First-principles data

r2SCAN on HSE06 geometries run on baddeleyite (ZrO2), niobium replacing zirconium (NbZr), charge 0, spin 1/2, about C1 symmetry finished: sum of Nb atomic spin populations = 0.74 electrons, sum of O atomic spin populations = 0.19 electrons, sum of Zr atomic spin populations = 0.07 electrons